Simulation summary

formula	theory	vacuum work function [eV]
half-Heusler NbRhSn(110) slab	r²SCAN+rVV10	4.38